Calculated properties

PBEsol run on Pb2ZrTiO6 (I4mm, tetragonal), +2.4% uniaxial strain along [001] finished: energy relative to the unstrained structure = 1.352 meV per atom, uniaxial stress (tension positive) = 1.407 GPa
GFN1-xTB (tight binding) run on WMoS2Se2, ultrathin sheet, +2.25% biaxial strain in its plane finished: energy relative to the unstrained structure = 10.76 meV per atom, average in-plane stress σ_2D (+ tensile, − compressive) = 2.369 N/m
PBE run on quartz-type GaPO4, +4.5% shear strain between [1-100] and [0001] finished: energy relative to the unstrained structure = 3.232 meV per atom, τ_shear = 1.697 GPa
r2SCAN+D4 run on SrBiO2I (Cmcm, orthorhombic), +1% biaxial strain in the (010) plane finished: energy relative to the unstrained structure = 1.677 meV per atom, average in-plane normal stress (+ tensile, − compressive) = 1.160 GPa